Q: What does LDA give for the (0001) surface plane of α-quartz SiO2 in P3221 (9.1-Å-thick slab) (remark: doubtful: it includes the strain energy of another functional's geometry)?
A: The E_surf is 2.54 J m⁻².
As measured, SiO2 (quartz, P3121) has a mean surface energy of 0.78 J/m² (powder).

Task: estimate the PBEsol result for the (11-20) surface plane of ordered AlP0.5Sb0.5 in P3m1 (4.1-Å-thick slab).
Answer: E_surf 0.55 J m⁻²

Q: What does PBE give for the (11-20) surface plane of InGaPSb in R3m (6.4-Å-thick slab)?
A: The E_surf is 0.33 J m⁻².

Task: estimate the vdW-DF-cx result for the (110) surface plane of ordered Hf0.5Zr0.5O2 in I41/a (7.1-Å-thick slab) (remark: doubtful: it includes the strain energy of another functional's geometry).
Answer: E_surf 1.45 J m⁻²

Task: estimate the PBE result for the (010) surface plane of Co9Cu in Amm2 (6.3-Å-thick slab).
Answer: E_surf 2.56 J m⁻²

Task: estimate the PW91 result for the (100) surface plane of ordered PbS0.8Se0.2 in C2/m (6.2-Å-thick slab) (remark: doubtful: it includes the strain energy of another functional's geometry).
Answer: E_surf 0.44 J m⁻²

Task: estimate the PW91 result for the (010) surface plane of PdNiGe2 in P21/m (5.3-Å-thick slab) (remark: doubtful: it includes the strain energy of another functional's geometry).
Answer: E_surf 1.13 J m⁻²

Task: estimate the LDA result for the (110) surface of NiCoAl in F-43m (3.9 Å film) (remark: doubtful: it includes the strain energy of another functional's geometry).
Answer: E_surf 1.81 J m⁻²